| Formula | System | Method | Transition-state interatomic distance of the Sn–Ge bond made in the reaction [angstrom] | Transition-state interatomic distance of the H–Ge bond made in the reaction [angstrom] | Transition-state interatomic distance of the Sn–H bond broken in the reaction [angstrom] | Lower bound on the size of the imaginary frequency along the reaction coordinate at the TS [cm-1] |
|---|---|---|---|---|---|---|
| bare germanium (001) wafer surface, 2×1 reconstructed | reaction SnH4(g) → SnH3* + H* (dissociative adsorption) at the two atoms of one dimer (bare Ge and bare Ge), 2.56 nm² cell | r2SCAN+rVV10 | 3.08 | 1.67 | 1.98 | 80 |